Relaxed structures from a DFT study of Zn on Si's site near the interface of amorphous SiO2 on amorphous InGaZnO4

They can include metastable forms and reference structures, such as a clean host or a free molecule. Learned potentials proposed many of the starting structures, and made any amorphous part.

A periodic cell (Ga40In40O300Si69Zn41, charge -1, net moment 1 μB), relaxed in HSE06:
490
Lattice="11 11 0 -11 11 0 0 0 26.3236" pbc="T T T"
O -6.245 10.323 0.009
O 4.758 10.317 0.017
Si -1.696 10.073 0.094
Si 9.307 10.08 0.087
O -3.385 9.963 0.181
O 7.617 9.972 0.168
O -1.256 11.549 0.387
O 9.748 11.554 0.387
O -4.29 12.899 0.402
O 6.715 12.901 0.387
O 1.563 7.494 0.519
O 1.553 18.496 0.518
Zn 0.445 5.808 0.594
Zn -2.164 13.148 0.606
Zn 8.84 13.156 0.585
O -6.36 14.769 0.554
O 4.655 14.767 0.55
Zn 0.44 16.81 0.597
O 2.156 2.505 0.701
Ga -4.733 11.16 0.708
Ga 6.272 11.166 0.71
O 2.195 13.508 0.736
O -8.871 10.46 0.797
O 2.13 10.459 0.809
In -5.601 5.794 0.927
In 5.397 5.807 0.918
O -1.461 6.052 0.994
O -1.465 17.051 1.008
O -4.335 7.44 1.121
O 6.666 7.452 1.101
O -1.005 9.052 1.173
O -1.007 20.051 1.161
In -2.366 7.596 1.894
Ga 0.938 8.725 1.921
In -2.373 18.606 1.887
Ga 0.922 19.724 1.914
Zn 2.992 3.876 1.962
Zn 2.992 14.89 2.003
O -1.965 3.231 2.168
O 1.051 4.74 2.193
In -9.106 12.013 2.183
In 1.906 12.016 2.198
O -1.952 14.23 2.183
O 1.05 15.739 2.192
O -4.953 10.78 2.466
O 6.044 10.81 2.47
O 4.309 5.418 2.663
Zn -6.391 9.386 2.73
Zn 4.611 9.417 2.717
O 4.314 16.412 2.679
O -8.298 8.466 2.834
O 2.711 8.486 2.839
Ga -0.327 3.624 2.854
Ga -0.312 14.614 2.864
O -0.025 7.487 3.086
O 0.746 10.263 3.127
O -0.045 18.494 3.092
O 0.734 21.263 3.101
O -5.016 13.848 3.163
O 5.985 13.86 3.191
O 0.414 2.011 3.28
O -7.494 10.929 3.329
O 3.503 10.966 3.334
O 0.434 13.006 3.293
O -7.885 13.513 3.391
Zn -3.151 13.52 3.485
Zn 7.851 13.514 3.479
O 3.113 13.556 3.47
O 8.166 8.59 3.64
Zn 3.668 7.009 3.736
O -2.829 8.557 3.662
Zn -3.587 10.309 3.841
Ga -5.447 15.518 3.779
Ga 5.545 15.525 3.814
Zn 3.643 18.003 3.76
O -3.994 5.629 3.943
Zn 0.805 5.905 3.924
Zn 7.396 10.331 3.857
O -3.991 16.636 3.881
Zn 0.788 16.918 3.91
In -5.975 12.207 3.983
In 5.019 12.234 4.022
Ga -8.778 9.865 4.147
O 5.136 8.237 4.227
Ga 2.243 9.877 4.163
O -2.44 11.848 4.227
O -5.869 8.213 4.258
O 8.544 11.861 4.253
O -0.675 4.55 4.472
O -0.637 15.53 4.495
In -0.371 0.638 4.644
In -0.357 11.624 4.645
Zn 6.83 7.432 4.818
In -1.028 8.174 4.778
In -1.056 19.195 4.781
Zn -4.157 7.414 4.872
O 2.406 17.132 4.939
O 2.429 6.183 4.952
Ga -8.455 13.221 5.14
O -4.844 10.895 5.237
Ga 2.549 13.214 5.202
O 6.132 10.91 5.251
In -2.588 15.978 5.338
In -2.603 4.961 5.398
O -9.267 11.569 5.351
O 1.739 11.564 5.412
O -6.243 15.602 5.433
O -3.686 14.198 5.537
O 4.751 15.588 5.472
O 7.292 14.178 5.592
O -8.414 9.012 5.692
O 2.688 9.049 5.702
O -0.443 9.851 5.72
O -0.439 20.862 5.72
O -2.378 6.971 5.832
O -2.436 17.985 5.795
O -6.749 12.913 5.852
O 4.242 12.89 5.925
Zn -5.942 9.326 5.953
Zn 5.02 9.367 5.956
O 1.821 3.628 6.088
O 0.237 7.029 6.096
O 0.168 18.029 6.11
O -0.886 1.881 6.304
Zn -0.125 3.674 6.294
Ga 3.138 4.959 6.289
In -3.053 12.279 6.324
O -0.869 12.864 6.297
O 1.862 14.571 6.293
Ga 3.14 16 6.298
In 7.94 12.28 6.38
Zn -0.149 14.672 6.353
Ga 1.96 7.541 6.489
Ga 1.864 18.549 6.543
Ga -5.386 14.52 6.707
Ga 5.643 14.552 6.765
O -4.757 7.957 6.931
O 6.192 7.992 6.897
In -9.028 10.506 7.221
O -1.521 4.802 7.276
In 2.012 10.494 7.284
O -1.585 15.817 7.256
O 3.2 6.452 7.402
O -2.832 10.53 7.435
O 8.158 10.501 7.409
Ga -0.944 6.641 7.495
O -6.785 10.151 7.507
O -4.874 12.846 7.511
O 2.96 17.39 7.462
Ga -1.005 17.637 7.518
O -4.377 4.949 7.646
Zn -0.957 9.845 7.593
O 4.242 10.176 7.596
Ga -6.511 11.974 7.599
O 6.122 12.863 7.612
Zn -0.978 20.841 7.598
Ga 4.494 11.992 7.674
O -4.51 15.91 7.686
Ga 7.488 8.839 7.886
Ga -3.458 8.855 7.868
O -7.076 14.908 7.865
O 3.999 14.918 7.921
Zn 5.309 6.644 8.058
O 1.602 8.602 8.133
O -8.275 12.298 8.064
O -1.759 8.136 8.247
O 2.726 12.294 8.199
O -1.809 19.138 8.24
O 1.59 19.652 8.192
Zn -0.61 1.697 8.339
Zn -0.648 12.664 8.346
Zn -5.277 6.668 8.413
O -10.696 10.998 8.433
O -2.524 13.256 8.364
O 8.493 13.262 8.437
Ga 2.37 14.062 8.447
O 0.309 10.979 8.479
Ga 2.45 2.992 8.614
Ga -3.016 4.064 8.586
Ga -3.089 15.048 8.583
O 0.42 6.145 8.745
O 0.527 14.28 8.734
O 0.611 3.263 8.788
O 0.347 17.178 8.791
Ga -4.17 12.44 9.274
In 2.297 7.012 9.399
Ga 6.767 12.559 9.413
In 2.267 18.001 9.419
O -6.668 7.659 9.504
O 4.385 7.664 9.505
O -5.949 11.7 9.537
O -4.168 9.043 9.566
O 6.873 9.195 9.594
Ga -0.184 4.698 9.679
In -6.26 9.639 9.672
O 5.013 11.757 9.694
Ga -0.258 15.701 9.663
In 4.774 9.643 9.799
O -2.03 4.92 9.916
O -4.371 14.236 9.902
O 6.613 14.373 9.914
Zn 4.787 15.129 9.863
Zn -6.077 15.228 9.869
O -2.09 15.907 9.878
Zn 0.905 9.682 10.043
Zn 0.996 20.748 10.022
O -7.752 14.019 10.316
O 3.054 14.069 10.259
O -4.731 6.142 10.416
O 3.438 5.597 10.508
O 3.444 16.592 10.611
O -4.79 16.943 10.567
O 2.814 10.155 10.699
O -3.316 11.613 10.655
In 8.393 9.839 10.827
O -8.064 10.234 10.818
O 7.676 11.823 10.817
In -2.653 9.6 10.884
O -0.702 10.318 10.946
O 10.366 10.454 10.868
In 3.095 12.147 10.945
O 1.396 8.015 11.091
O 1.391 19.054 11.102
Ga -3.07 5.882 11.181
In -7.525 12.196 11.243
Ga -3.11 16.749 11.25
O 0.554 5.014 11.342
Ga -6.237 6.76 11.322
Ga 4.755 6.764 11.339
O 0.411 15.966 11.36
O -1.149 2.555 11.457
Zn 2.414 4.307 11.538
O -1.317 13.421 11.478
Zn 2.243 15.314 11.536
O -2.037 7.327 11.62
O -2.045 18.169 11.699
In -3.425 13.443 11.763
In 7.821 13.733 11.793
Ga -0.271 0.976 11.897
Ga -0.428 11.876 11.917
O 4.761 8.643 11.979
O 1.283 12.543 12.044
O 1.418 1.684 12.052
O -6.244 8.493 12.088
O -5.511 12.983 12.106
In 0.169 6.933 12.388
O 5.81 13.557 12.353
In 0.123 17.922 12.351
O -3.372 4.693 12.554
Zn -0.919 14.966 12.588
O -3.158 15.425 12.558
Zn -0.384 3.894 12.655
O 7.6 9.571 12.707
In -8.282 8.944 12.754
In 2.697 8.923 12.756
O -3.431 9.499 12.802
O 4.5 5.994 13.026
O 3.685 12.144 12.982
O 4.619 16.771 13.085
O 9.995 11.113 13.428
O -7.427 12.028 13.406
O 2.563 15.194 13.443
O 2.211 17.868 13.367
O 2.504 4.253 13.464
O 2.109 6.927 13.472
Zn -2.488 7.911 13.512
Ga 5.76 9.301 13.467
Si 5.169 12.586 13.502
Zn -2.513 18.964 13.451
Ga -5.237 9.158 13.569
O -1.034 11.114 13.568
Si -5.857 12.439 13.609
O -0.626 19.436 13.636
O -0.791 5.543 13.676
O -0.629 8.419 13.657
O 5.991 11.198 13.692
Zn 7.977 11.253 13.676
O -0.752 16.573 13.727
O -9.617 10.1 13.793
O 1.369 10.101 13.808
Zn -3.075 11.146 13.841
Si 3.165 5.725 13.891
O -5.066 11.033 13.857
O -3.003 13.063 13.875
In 5.988 15.265 13.871
Si 3.164 16.659 13.887
In 2.084 13.121 13.98
O 8.266 13.148 13.997
O 0.053 13.881 13.977
In 1.963 2.204 14.082
Si -0.157 20.892 14.145
O -0.106 2.738 14.183
Si -0.159 9.862 14.225
O -4.279 7.737 14.401
O 6.691 7.966 14.398
O 4.098 9.275 14.485
In -4.093 14.861 14.494
O -6.894 9.151 14.584
O -5.666 13.588 14.687
O 5.056 13.598 14.729
Si -1.505 2.572 14.992
Zn -1.486 13.379 15.124
Si -1.218 5.47 15.235
Si -1.339 16.522 15.227
O -4.734 16.511 15.415
O -2.367 17.787 15.421
O -4.596 5.297 15.528
O 3.419 5.698 15.492
O -2.308 6.65 15.521
O -2.183 15.175 15.47
O 3.435 16.682 15.483
O -1.881 4.038 15.576
Si -3.956 6.726 15.647
Si -4.016 17.897 15.588
O -0.669 21.012 15.697
O -0.659 9.851 15.777
O 2.082 13.033 15.964
O 0.09 5.672 16.143
Si -6.923 9.695 16.122
Si 4.049 9.715 16.059
O -8.9 13.094 16.065
O -1.269 1.54 16.208
O -0.073 16.606 16.207
O 5.381 10.593 16.303
O -5.577 10.549 16.384
O 2.743 10.55 16.469
O -8.212 10.578 16.499
O 7.893 10.786 16.529
O -0.963 12.374 16.539
O -3.035 10.762 16.583
Si 9.501 11.006 16.657
Si -1.395 10.886 16.796
Si 3.642 5.138 16.984
O -4.385 7.421 17.034
O 6.627 7.525 17.028
O -6.527 14.762 17.035
Si 3.581 16.141 17.006
O 4.165 8.47 17.07
Si 2.446 12.014 17.13
O 4.382 14.763 17.052
O -6.828 8.476 17.169
Si -8.505 12.035 17.174
Si -4.436 11.179 17.308
Si 6.498 11.209 17.264
O -4.663 12.789 17.396
O 6.294 12.81 17.38
O 2.156 4.95 17.638
Si 0.641 5.506 17.637
O 2.08 15.968 17.608
Si 0.54 16.448 17.671
Si -5.758 7.51 17.885
Si 5.235 7.551 17.853
Si -6.006 13.547 17.94
Si 4.942 13.545 17.92
O 4.496 6.129 17.951
O 3.773 12.438 17.983
O -7.188 12.457 18.036
O 4.444 17.117 17.975
O 9.961 10.756 18.175
O 0.604 6.991 18.292
O -0.989 10.525 18.329
O -9.682 11.897 18.272
O 1.298 11.89 18.253
O 0.487 17.929 18.334
O -0.346 4.538 18.493
O -0.376 15.425 18.528
O -4.522 10.582 18.812
O 6.424 10.598 18.763
Si -0.055 0.693 19.055
Si -0.04 11.609 19.083
O -0.885 2.062 19.28
O -5.247 8.081 19.324
O 5.695 8.128 19.306
O -0.912 12.947 19.373
O -5.611 14.114 19.41
O 5.327 14.099 19.4
O 2.61 8.123 19.632
O 2.55 19.052 19.62
Si 1.175 7.379 19.735
Si -0.621 3.571 19.753
Si -0.638 14.464 19.795
Si 1.101 18.337 19.754
Si -5.148 9.6 19.917
Si 5.841 9.636 19.91
O -6.691 9.927 20.309
O 4.328 9.979 20.393
O 3.145 3.984 20.458
O 0.186 8.367 20.541
O -10.743 11.011 20.476
O 0.394 11.006 20.516
O 3.116 15.027 20.466
O 0.134 19.376 20.525
O 1.385 6.017 20.564
O 1.283 16.991 20.614
O 0.675 3.511 20.703
O -1.866 4.098 20.669
O 0.67 14.45 20.735
Si -6.272 14.838 20.671
Si 4.698 14.843 20.664
O -1.875 15.032 20.701
O 5.283 5.347 20.878
Si -7.695 8.791 20.852
Si 3.341 8.813 20.906
O 5.276 16.346 20.87
Si 1.8 4.567 21.099
Si 1.755 15.546 21.127
O 6.726 9.774 21.247
O -4.32 9.749 21.285
Si 0.597 20.705 21.339
Si 0.641 9.687 21.379
O -6.963 7.636 21.735
O -8.832 9.556 21.706
O 4.076 7.639 21.756
O 2.196 9.508 21.802
O -6.006 13.984 22.014
O 4.974 13.987 22.006
Si -5.993 6.391 22.068
Si 5.034 6.388 22.082
Si -2.173 3.96 22.249
Si -2.165 14.93 22.284
O 6.494 6.945 22.433
O -4.54 6.956 22.436
O 7.55 14.017 22.503
O -3.443 13.999 22.566
O 1.936 4.728 22.692
O -0.174 9.793 22.749
O 1.906 15.704 22.72
O -0.163 20.805 22.739
O -2.112 8.026 22.829
Si -4.255 10.346 22.798
Si 6.761 10.356 22.772
O -2.086 19.021 22.832
O -4.929 11.812 22.904
O 6.09 11.823 22.88
O -0.846 3.433 22.997
O -2.474 5.403 22.969
Si -4.881 13.409 23.008
Si 6.122 13.422 22.981
O -0.835 14.408 23.032
O -2.45 16.39 22.98
O -2.671 10.586 23.09
O 8.343 10.587 23.081
Si -3.151 6.865 23.206
Si -3.121 17.856 23.209
O 4.388 5.552 23.34
O 4.363 16.552 23.323
Si -1.578 9.453 23.41
Si 9.436 9.456 23.406
O 6.106 9.357 23.834
Si 2.933 5.061 23.898
O -4.903 9.349 23.863
Si 2.921 16.057 23.906
O -5.229 13.882 24.52
O 5.795 13.897 24.499
Si -0.437 3.459 24.566
Si -0.431 14.454 24.599
O 2.38 6.347 24.731
O 2.377 17.345 24.739
O 0.73 2.373 24.806
O 2.969 3.695 24.779
O -3.409 6.899 24.815
O 2.976 14.697 24.797
O -3.392 17.9 24.815
O 0.736 13.375 24.863
O -1.338 9.386 24.996
O -1.326 20.397 24.99
O -8.167 9.085 25.073
O 2.83 9.091 25.077
O -8.029 11.925 25.089
O 2.981 11.93 25.11
O -0.111 4.947 25.167
O -0.111 15.949 25.181
O -1.865 3.19 25.322
Si 2.238 2.369 25.411
Si 2.254 13.375 25.442
O -1.862 14.192 25.352
In -2.295 5.273 25.649
In -4.799 8.434 25.642
In 6.206 8.445 25.62
Si 2.76 7.584 25.708
In -2.3 16.27 25.666
Si 2.757 18.582 25.715
Si -7.845 10.487 25.873
Si 3.157 10.486 25.884
Si -5.058 14.218 26.09
Si 5.954 14.223 26.074
O -6.692 7.286 26.201
O 4.314 7.291 26.183
O -4.12 4.557 26.309
O -4.131 15.554 26.315

A periodic cell (Ga40In40O300Si69Zn41, charge -2), relaxed in HSE06:
490
Lattice="11 11 0 -11 11 0 0 0 26.3236" pbc="T T T"
Si -1.704 10.066 0.102
Si 9.305 10.059 0.092
O -3.392 9.954 0.186
O 7.616 9.962 0.167
O -1.266 11.548 0.363
O 9.755 11.533 0.382
O -4.29 12.895 0.392
O 6.725 12.883 0.386
O 1.558 7.496 0.517
O 4.658 14.743 0.537
O -6.359 14.764 0.544
O 1.538 18.482 0.512
Zn 0.44 5.809 0.601
Zn -2.165 13.149 0.619
Zn 8.848 13.136 0.579
Zn 0.428 16.788 0.625
O 2.164 2.506 0.695
Ga -4.735 11.157 0.707
Ga 6.274 11.153 0.722
O 2.189 13.505 0.741
O -8.873 10.469 0.78
O 2.158 10.471 0.809
In -5.611 5.774 0.919
In 5.393 5.8 0.919
O -1.466 6.053 0.99
O -1.48 17.037 1.008
O -4.349 7.425 1.109
O 6.661 7.445 1.101
O -1.011 9.057 1.186
O -1.02 20.026 1.166
In -2.38 7.599 1.882
Ga 0.94 8.703 1.946
In -2.386 18.582 1.908
Ga 0.904 19.69 1.927
Zn 2.985 3.875 1.976
Zn 2.963 14.878 2.022
O -1.975 3.218 2.158
O 1.039 4.727 2.184
In -9.111 12.005 2.173
In 1.909 12.001 2.214
O -1.958 14.199 2.214
O 1.03 15.716 2.215
O -4.949 10.781 2.461
O 6.043 10.773 2.475
O 4.32 5.402 2.665
Zn -6.374 9.376 2.74
O 4.291 16.375 2.66
Ga -0.332 3.606 2.841
O -8.319 8.446 2.823
O 2.726 8.468 2.834
Zn 4.614 9.386 2.753
Ga -0.32 14.582 2.903
O -0.034 7.47 3.083
O 0.76 10.245 3.128
O -0.063 18.46 3.096
O 0.72 21.237 3.098
O 0.392 1.983 3.25
O -5.014 13.839 3.179
O 5.97 13.816 3.186
O -7.504 10.917 3.292
O 3.507 10.944 3.349
O 0.425 12.97 3.319
O -7.905 13.506 3.395
Zn -3.153 13.497 3.532
O 3.098 13.531 3.474
Zn 7.842 13.496 3.471
O -2.846 8.566 3.636
O 8.169 8.572 3.66
Zn 3.619 17.97 3.726
Zn 3.667 6.993 3.753
Ga -5.438 15.513 3.792
Ga 5.531 15.489 3.794
O -4.006 5.59 3.883
Zn 0.78 5.89 3.942
Zn -3.607 10.309 3.888
Zn 7.386 10.304 3.879
O -3.975 16.622 3.91
In -5.985 12.19 3.973
In 5.02 12.197 4.046
Zn 0.761 16.89 3.961
Ga -8.777 9.854 4.129
O -5.888 8.158 4.216
Ga 2.244 9.86 4.184
O 5.154 8.198 4.257
O -2.449 11.831 4.294
O 8.54 11.843 4.252
O -0.675 4.508 4.469
O -0.635 15.495 4.53
In -0.372 0.628 4.64
In -0.354 11.601 4.7
Zn -4.184 7.387 4.821
In -1.063 8.161 4.771
In -1.047 19.194 4.786
O 2.426 6.137 4.922
Zn 6.84 7.405 4.875
O 2.41 17.115 4.941
O -4.94 10.822 5.211
Ga -8.453 13.214 5.152
Ga 2.542 13.19 5.21
O 6.127 10.869 5.274
O -9.265 11.555 5.327
In -2.604 4.949 5.356
O 1.751 11.531 5.436
O -6.235 15.597 5.447
In -2.57 15.961 5.372
O 4.751 15.57 5.458
O -3.663 14.182 5.555
O 7.296 14.171 5.572
O -8.371 9.002 5.67
O 2.716 8.992 5.685
O -0.411 9.802 5.722
O -0.411 20.855 5.729
O -2.446 6.955 5.769
O -6.741 12.911 5.834
O -2.407 17.973 5.814
Zn -6.009 9.284 5.938
O 4.24 12.875 5.928
O 0.183 6.953 6.046
Zn 4.997 9.292 5.996
O 1.831 3.602 6.136
O 0.19 18.018 6.092
O -0.883 1.865 6.309
Zn -0.128 3.666 6.321
Ga 3.141 4.963 6.303
O 1.87 14.556 6.287
Ga 3.146 15.98 6.304
In -2.97 12.313 6.414
In 7.945 12.28 6.374
O -0.839 12.832 6.362
Ga 1.903 7.506 6.468
Zn -0.133 14.629 6.454
Ga 1.891 18.539 6.522
Ga -5.355 14.535 6.717
Ga 5.643 14.543 6.756
O -4.808 7.947 6.915
O 6.24 7.973 6.971
In -9.037 10.5 7.205
O -1.557 4.791 7.26
In 2.005 10.456 7.32
O -1.562 15.814 7.284
O 3.006 6.378 7.439
O -2.802 10.49 7.372
O 8.199 10.522 7.422
Ga -0.953 6.615 7.503
O -6.81 10.167 7.51
O -4.862 12.84 7.51
O 2.985 17.387 7.458
Ga -0.983 17.636 7.509
Zn -0.928 9.761 7.622
O 4.236 10.159 7.596
Ga -6.528 11.995 7.562
O 6.136 12.863 7.59
Zn -0.94 20.83 7.611
O -4.405 4.933 7.662
Ga 4.511 11.97 7.663
O -4.42 15.917 7.654
Ga -3.494 8.858 7.822
Ga 7.539 8.87 7.897
O -7.032 14.87 7.876
O 3.995 14.908 7.91
O 1.528 8.569 8.03
O -8.309 12.316 7.985
O -1.828 8.085 8.201
O 2.747 12.278 8.235
O -1.772 19.14 8.24
O 1.582 19.645 8.151
Zn -0.621 1.682 8.351
Zn 5.665 6.626 8.376
Zn -5.308 6.682 8.394
O -2.511 13.26 8.433
O 8.487 13.251 8.45
O 0.286 10.935 8.485
O -10.683 10.995 8.464
Ga 2.378 14.05 8.476
Ga 2.407 2.997 8.556
Ga -3.022 4.062 8.578
Zn -0.628 12.625 8.551
Ga -3.057 15.054 8.616
O 0.533 14.304 8.705
O 0.57 3.277 8.754
O 0.364 6.169 8.779
O 0.357 17.181 8.787
Ga -4.269 12.512 9.316
In 2.267 7.106 9.389
Ga 6.793 12.556 9.404
In 2.255 18.018 9.41
O -6.69 7.699 9.497
O 4.38 7.656 9.473
O -4.234 9.104 9.51
O -6.04 11.764 9.522
O 6.926 9.194 9.618
In -6.311 9.688 9.64
O 5.057 11.748 9.649
Ga -0.2 4.705 9.687
Ga -0.244 15.705 9.673
In 4.839 9.611 9.794
Zn -6.197 15.174 9.815
Zn 4.811 15.151 9.831
O -2.049 4.887 9.925
O -4.431 14.315 9.892
O 6.613 14.361 9.931
O -2.073 15.929 9.912
Zn 0.983 20.784 10.047
Zn 0.845 10.034 10.301
O -7.854 14.021 10.287
O 3.096 14.097 10.273
O -4.735 6.167 10.402
O -4.72 17.106 10.43
O 3.443 5.606 10.496
O 3.48 16.63 10.591
O 3.013 10.051 10.748
O -3.45 11.694 10.697
O -8.096 10.267 10.825
In 3.099 12.099 10.803
In -2.785 9.688 10.86
In 8.384 9.844 10.916
O 10.348 10.465 10.904
O 7.644 11.824 10.862
O -0.921 10.343 11.034
O 1.091 11.963 11.033
O 1.331 8.108 11.07
O 1.376 19.073 11.092
Ga -3.085 5.859 11.186
O 0.542 5.016 11.342
Ga 4.772 6.728 11.338
Ga -6.233 6.822 11.291
In -7.547 12.233 11.264
O 0.52 16.002 11.323
Ga -3.111 16.765 11.275
O -1.323 13.507 11.433
O -1.181 2.551 11.493
Zn 2.396 4.341 11.533
Zn 2.354 15.364 11.543
O -2.034 7.259 11.649
O -2.045 18.197 11.727
In -3.414 13.539 11.771
In 7.788 13.734 11.815
Ga -0.301 0.981 11.951
O 4.812 8.548 12.015
Ga -0.422 11.97 12.028
O 1.393 1.679 12.077
O -6.275 8.527 12.085
O -5.57 13.016 12.102
In 0.113 17.938 12.341
In 0.133 6.962 12.35
O 5.758 13.599 12.415
O -3.437 4.682 12.561
Zn -0.523 14.83 12.608
O -3.39 15.501 12.572
Zn -0.379 3.894 12.662
In 2.699 8.919 12.69
In -8.298 9.013 12.752
O -3.501 9.458 12.786
O 7.565 9.59 12.806
O 3.475 12.252 12.892
O 4.535 5.908 13.003
O 4.593 16.84 13.098
O 2.145 6.9 13.394
O -7.443 12.022 13.435
Si 4.986 12.587 13.44
O 2.196 17.984 13.421
O 2.497 4.231 13.463
Zn -2.517 7.905 13.482
Ga 5.734 9.246 13.495
O 9.927 11.102 13.456
O 2.505 15.344 13.478
Zn -2.524 18.951 13.493
Ga -5.255 9.152 13.572
O -1.092 11.037 13.604
O 5.833 11.221 13.623
Si -5.869 12.446 13.606
O 0.336 13.353 13.566
O -0.778 5.524 13.677
O -0.658 8.356 13.719
Zn 7.864 11.285 13.731
O -0.668 16.479 13.669
O -0.635 19.427 13.665
O 1.341 10.041 13.765
O -9.658 10.143 13.789
O -5.079 11.036 13.836
Zn -3.097 11.136 13.806
O -2.936 13.047 13.814
In 5.889 15.271 13.845
Si 3.183 5.702 13.858
Si 3.156 16.787 13.925
In 1.946 2.197 14.098
O 8.206 13.149 14.055
O -0.137 2.701 14.177
Si -0.172 9.815 14.236
Si -0.19 20.898 14.157
In 2.282 13.383 14.279
O -4.311 7.705 14.405
O 6.672 7.872 14.401
O 4.083 9.274 14.502
In -4.002 14.782 14.545
O -6.903 9.16 14.595
O -5.625 13.555 14.711
O 4.69 13.611 14.657
Zn -1.183 13.264 14.863
Si -1.523 2.565 15.008
Si -1.215 5.465 15.227
Si -1.277 16.438 15.169
O -2.025 15.044 15.39
O -2.346 17.681 15.356
O -4.617 5.245 15.511
O 3.435 5.707 15.465
O -2.33 6.615 15.518
O -4.679 16.403 15.516
O 3.449 16.728 15.52
O -1.867 4.033 15.597
Si -3.971 6.681 15.631
Si -3.994 17.812 15.591
O -0.666 21.006 15.722
O -0.617 9.833 15.811
O 2.071 2.081 16.084
O 0.087 5.689 16.142
Si -6.909 9.7 16.131
Si 4.053 9.751 16.059
O -1.267 1.544 16.231
O 2.023 13.152 16.228
O -0.032 16.619 16.174
O 5.394 10.63 16.272
O -5.563 10.553 16.386
O -8.203 10.571 16.521
O 2.772 10.63 16.47
O 7.892 10.801 16.51
O -0.934 12.392 16.468
O -3.019 10.786 16.569
Si 9.502 11.009 16.666
Si -1.372 10.915 16.766
Si 3.65 5.153 16.961
O -4.381 7.36 17.035
O 6.659 7.506 17.01
O -6.546 14.765 17.035
Si 3.587 16.161 17.038
O 4.2 8.524 17.092
O 4.377 14.77 17.076
O -6.801 8.473 17.17
Si -8.51 12.028 17.189
Si -4.415 11.194 17.296
Si 6.502 11.23 17.25
Si 2.458 12.029 17.261
O -4.664 12.8 17.396
O 6.295 12.835 17.355
O 2.164 4.977 17.622
Si 0.645 5.52 17.629
O 2.085 15.991 17.627
Si 0.542 16.472 17.654
Si 5.266 7.564 17.834
O 4.503 6.154 17.921
Si -5.738 7.506 17.894
Si -6.009 13.553 17.933
O -7.191 12.463 18.044
Si 4.96 13.563 17.951
O 4.448 17.122 18.019
O 3.813 12.437 18.081
O 9.941 10.758 18.191
O 0.603 7.001 18.296
O -1.013 10.565 18.32
O -9.681 11.87 18.295
O 0.494 17.955 18.318
O 1.345 11.794 18.398
O -0.334 4.546 18.49
O -0.386 15.466 18.516
O 6.434 10.617 18.747
O -4.499 10.595 18.804
Si -0.064 0.691 19.066
Si -0.07 11.602 19.126
O -0.881 2.07 19.276
O -5.217 8.093 19.322
O 5.736 8.134 19.289
O -0.901 12.977 19.348
O -5.608 14.126 19.401
O 5.386 14.132 19.411
O 2.62 8.135 19.62
O 2.563 19.082 19.603
Si -0.619 3.579 19.746
Si 1.191 7.38 19.731
Si 1.122 18.352 19.736
Si -0.634 14.491 19.776
Si -5.122 9.614 19.91
Si 5.863 9.643 19.893
O -6.666 9.938 20.305
O 4.349 9.986 20.368
O 3.14 3.945 20.467
O 1.423 6.015 20.55
O -10.773 11.013 20.495
O 3.136 15.006 20.451
O 0.152 19.375 20.526
O 0.204 8.357 20.554
O 0.253 11.002 20.592
O 1.331 17.001 20.584
O 0.668 3.519 20.707
O -1.867 4.102 20.662
O 0.68 14.471 20.709
Si -6.273 14.836 20.666
Si 4.718 14.852 20.673
O -1.861 15.051 20.7
Si -7.683 8.813 20.842
O 5.248 5.358 20.863
Si 3.349 8.836 20.887
O 5.273 16.36 20.881
Si 1.805 4.562 21.097
Si 1.779 15.552 21.104
O 6.746 9.781 21.231
O -4.296 9.759 21.279
Si 0.602 20.707 21.343
Si 0.629 9.679 21.402
O -6.967 7.65 21.73
O 4.079 7.665 21.75
O -8.82 9.584 21.69
O 2.206 9.562 21.762
O -5.981 13.987 22.007
O 4.987 13.988 22.009
Si -5.998 6.407 22.076
Si 5.024 6.401 22.071
Si -2.172 3.955 22.242
Si -2.148 14.939 22.283
O 6.496 6.933 22.411
O -4.545 6.97 22.439
O 7.563 13.996 22.492
O -3.422 14.003 22.56
O 1.932 4.735 22.69
O 1.924 15.707 22.697
O -2.11 8.007 22.832
O -0.13 9.718 22.807
Si -4.221 10.348 22.795
Si 6.779 10.349 22.762
O -2.091 19.019 22.825
O -0.147 20.781 22.751
O -4.892 11.816 22.906
O 6.097 11.812 22.873
O -0.843 3.436 22.994
O -2.491 5.392 22.961
Si -4.859 13.413 23.005
Si 6.135 13.41 22.979
O -0.821 14.414 23.033
O -2.44 16.395 22.983
O -2.632 10.574 23.078
O 8.36 10.587 23.073
Si -3.158 6.856 23.209
Si -3.128 17.856 23.204
O 4.38 5.568 23.331
O 4.362 16.564 23.329
Si -1.564 9.422 23.427
Si 9.442 9.446 23.408
O 6.13 9.338 23.816
Si 2.93 5.071 23.896
O -4.871 9.353 23.86
Si 2.916 16.064 23.901
O -5.215 13.893 24.511
O 5.813 13.885 24.495
Si -0.434 3.459 24.563
Si -0.429 14.45 24.606
O 2.374 6.354 24.727
O 2.361 17.354 24.719
O 0.738 2.377 24.799
O 2.973 3.701 24.771
O -3.418 6.884 24.816
O 2.966 14.707 24.796
O -3.405 17.897 24.808
O 0.74 13.37 24.864
O -1.358 9.351 25.014
O -1.33 20.377 24.992
O -8.172 9.082 25.07
O 2.832 9.097 25.075
O -8.02 11.928 25.077
O 2.993 11.94 25.105
O -0.115 4.947 25.165
O -0.107 15.943 25.19
O -1.859 3.179 25.318
Si 2.247 2.373 25.407
Si 2.257 13.378 25.448
O -1.86 14.187 25.354
In -4.81 8.432 25.641
In 6.199 8.447 25.621
In -2.297 5.263 25.653
Si 2.756 7.59 25.71
In -2.301 16.269 25.656
Si 2.744 18.578 25.712
Si -7.844 10.489 25.865
Si 3.17 10.494 25.878
Si -5.054 14.216 26.085
Si 5.963 14.205 26.073
O -6.706 7.272 26.195
O 4.311 7.289 26.18
O -4.116 4.542 26.312
O -6.242 10.318 26.315
O 4.778 10.317 26.307
O -4.128 15.552 26.315
